[WC] tetragonal Li₄ZrS₄ in No. 121: single-crystal elastic constant C13 = 16.53 GPa, single-crystal elastic constant C33 = 24.63 GPa, single-crystal elastic constant C44 = 9.04 GPa, Poisson's ratio (Voigt–Reuss–Hill average) = 0.288, longitudinal sound speed in the polycrystalline material = 4.368 km s⁻¹, aggregate shear-wave velocity VS = 2.385 km s⁻¹
[r2SCAN] tetragonal Fe₅Si in No. 123: single-crystal elastic constant C13 = 125.2 GPa, single-crystal elastic constant C33 = 319.7 GPa, single-crystal elastic constant C44 = 96.18 GPa, maximum spin magnetic moment on a single atom = 2.806 μ_B, Poisson's ratio (Voigt–Reuss–Hill average) = 0.312
[PBEsol] tetragonal MgLi₂SiS₄ in No. 121: single-crystal elastic constant C13 = 35.12 GPa, single-crystal elastic constant C33 = 53.68 GPa, single-crystal elastic constant C44 = 22.19 GPa, median photon energy hν for optical transitions = 7.005 eV, Poisson's ratio (Voigt–Reuss–Hill average) = 0.322, longitudinal sound speed in the polycrystalline material = 5.875 km s⁻¹
[PBEsol+D3] MgCdSi2As4 in I-4: single-crystal elastic constant C13 = 60.80 GPa, single-crystal elastic constant C33 = 80.85 GPa, single-crystal elastic constant C44 = 44.18 GPa, Poisson's ratio (Voigt–Reuss–Hill average) = 0.318, longitudinal sound speed in the polycrystalline material = 4.991 km s⁻¹, aggregate shear-wave velocity VS = 2.579 km s⁻¹
[PBEsol] hexagonal Fe₄ZnGaN₂ in No. 187 (remark: doubtful: it relaxed to a cell whose proportions differ from the given one's by over 8%): single-crystal elastic constant C13 = 128.8 GPa, single-crystal elastic constant C33 = 305.3 GPa, single-crystal elastic constant C44 = 76.45 GPa, maximum spin magnetic moment on a single atom = 0.730 μ_B, Poisson's ratio (Voigt–Reuss–Hill average) = 0.310, longitudinal sound speed in the polycrystalline material = 6.198 km s⁻¹
[PBEsol] NbIr2Co in P4/mmm: single-crystal elastic constant C13 = 227.8 GPa, single-crystal elastic constant C33 = 488.1 GPa, single-crystal elastic constant C44 = 221.4 GPa, Poisson's ratio (Voigt–Reuss–Hill average) = 0.251, longitudinal sound speed in the polycrystalline material = 5.900 km s⁻¹, aggregate shear-wave velocity VS = 3.403 km s⁻¹
[BEEF-vdW] rhombohedral Sc₃In₃HfSe₈ in No. 166: single-crystal elastic constant C13 = 16.77 GPa, single-crystal elastic constant C33 = 57.98 GPa, single-crystal elastic constant C44 = 17.90 GPa, Poisson's ratio (Voigt–Reuss–Hill average) = 0.236, longitudinal sound speed in the polycrystalline material = 3.516 km s⁻¹, aggregate shear-wave velocity VS = 2.067 km s⁻¹
[r2SCAN] hexagonal LiVTe₂ in No. 194: single-crystal elastic constant C13 = 27.11 GPa, single-crystal elastic constant C33 = 79.79 GPa, single-crystal elastic constant C44 = 31.05 GPa, Poisson's ratio (Voigt–Reuss–Hill average) = 0.228, longitudinal sound speed in the polycrystalline material = 4.021 km s⁻¹, aggregate shear-wave velocity VS = 2.388 km s⁻¹
[PBEsol] Mg2SnS4 in P-3m1: single-crystal elastic constant C13 = 30.41 GPa, single-crystal elastic constant C33 = 131.7 GPa, single-crystal elastic constant C44 = 21.20 GPa, Poisson's ratio (Voigt–Reuss–Hill average) = 0.302, longitudinal sound speed in the polycrystalline material = 5.090 km s⁻¹, aggregate shear-wave velocity VS = 2.709 km s⁻¹
[PBEsol] Y2PtZn in P4/mmm: single-crystal elastic constant C13 = 61.93 GPa, single-crystal elastic constant C33 = 117.6 GPa, single-crystal elastic constant C44 = 41.58 GPa, Poisson's ratio (Voigt–Reuss–Hill average) = 0.304, longitudinal sound speed in the polycrystalline material = 4.028 km s⁻¹, aggregate shear-wave velocity VS = 2.137 km s⁻¹
[HSE06] tetragonal Fe₉Co₂Ni in No. 123: single-crystal elastic constant C13 = 113.2 GPa, single-crystal elastic constant C33 = 243.9 GPa, single-crystal elastic constant C44 = 99.87 GPa, maximum spin magnetic moment on a single atom = 3.166 μ_B, Poisson's ratio (Voigt–Reuss–Hill average) = 0.257, longitudinal sound speed in the polycrystalline material = 6.046 km s⁻¹
[r2SCAN] tetragonal UCuP₂ in No. 129: single-crystal elastic constant C13 = 76.48 GPa, single-crystal elastic constant C33 = 191.1 GPa, single-crystal elastic constant C44 = 68.99 GPa, maximum spin magnetic moment on a single atom = 2.189 μ_B, Poisson's ratio (Voigt–Reuss–Hill average) = 0.263, longitudinal sound speed in the polycrystalline material = 4.736 km s⁻¹